First-principles data

At the ωB97M-V//ωB97X-D3(BJ) level, the reactant complex of the gas-phase protolysis Nb(OH)Cl4 + H2O → Nb(OH)2Cl3 + HCl (singlet) (remark: not checked against measurements) shows a H(298 K) − ΣH(free reactants, 298 K) of -71.3 kJ mol⁻¹. At the r²SCAN+rVV10 level, a top In atom (originally bonded to 3 O and 3 F) carrying 3 CH3COO (the surface has 3 F fewer) on fluorine-terminated bixbyite-type In₂O₃(111) with a F surface density of 3.4 nm⁻² (lateral cell area of 1.78 nm²) (remark: a state may be metastable) shows a Bader charge on In of 1.97 e, a net Bader charge of all ligands of -2.08 e, a displacement of the In atom away from the surface of -0.08 Å, a shortest In–surface bond length of 2.10 Å and a Nb(In–surface), remaining of 3. According to rev-vdW-DF2, HCOO adsorbed on a Rh(111) slab already carrying 2.5 Me-amd per nm² (1.57 nm² cell, Me-amd: N,N'-dimethylacetamidinate) (remark: this method missed its lab check on clean surfaces) has a formation energy referenced to gas-phase H₂O, CH₄ and H₂ of 1.02 eV. At the harmonic transition-state theory on r²SCAN+rVV10//rev-vdW-DF2 level, splitting of surface-bound SiCl₂OC(CH₃)(CHC(CH₃)(O)) into acac* and SiCl₂* on the Co/Si-terminated (110) facet of CoSi₂ (acac: acetylacetonate) (remark: the same calculation in rev-vdW-DF2 missed its lab check on barriers) shows a log10 of the forward rate constant in s⁻¹ at 200 °C of 7.0, a log10 of the forward rate constant in s⁻¹ at 300 °C of 8.1, a log10 of the forward rate constant in s⁻¹ at 400 °C of 8.8 and a log10 kb (s⁻¹ per site, unit coverages) at 300 °C of 9.9. At the r²SCAN-D4/SMD//B3LYP-D4 level, the aqueous oxidation of the Si-H bond of SiH2(NH2)-H (a cluster model of hydrogen-rich nitride or polysilazane) by peracetic acid (3 further explicit waters, etchant at 1 mol/L, multistep oxidation) (remark: this method missed its lab check; probably overstates the barrier, as another protonated group would leave first) shows a largest free energy barrier at 25 °C measured from the reactants or any preceding minimum of 44.1 kJ mol⁻¹ and a log10 of the reaction rate per bond in 1/s from the Eyring equation at 25 °C with 1 M etchant of 5.1. At the optB86b-vdW on r²SCAN geometries level, Be incorporated on the C sublattice in Ti₂CN [I4₁/amd] (alloy with an ordered atomic arrangement) (remark: not checked against measurements) shows a dissolution energy of Be with bulk Be and diamond as reference states of 3.10 eV. At the hybrid DFT (HSE06) level, substitutional Zn on an Al site near the amorphous Al₂O₃/amorphous InGa₃Zn₂O₈ interface (0.7 Å into the amorphous Al2O3 from interface 1, at a site bonded to 6 O, Fermi level at the VBM of amorphous InGa3Zn2O8, against hcp Zn and fcc Al) (remark: one site in one model; not converged with the cell's size; a hybrid's energy for a metal is a doubtful reference; not checked against measurements) shows a formation energy (q = +1) of 5.96 eV. According to r²SCAN with a full core hole, an O atom (neighbours Ga at 1.81 Å (which has 4 O), Ga at 1.87 Å (4 O), In at 2.20 Å (6 O)) in indium gallium oxide (amorphous, 1 In per 2 Ga) (undefected host, quenched structure no. 6, broadening width 1 eV, energies corrected to reproduce the experimental peak in ZnO) (remark: such values missed their lab check; a learned potential made the glass) has a photon energy at which the O K-edge absorption cross section first reaches 0.25 Mb of 532.48 eV, a centroid energy of the O K-edge absorption spectrum between 528 and 548 eV of 538.36 eV, an O K-edge XAS peak position (1st of 3 peaks) of 534.1 eV, an O K-edge XAS peak position (peak 2 of 3) of 535.9 eV and a position of the 3rd of 3 oxygen K-edge X-ray absorption peaks of 538.9 eV.